Simulation summary

[HSE06 hybrid DFT] ruthenium monoboride (RuB) in Immm, no. 71 (remark: doubtful: it includes the strain energy of another functional's geometry): energy of formation = -0.44 eV per atom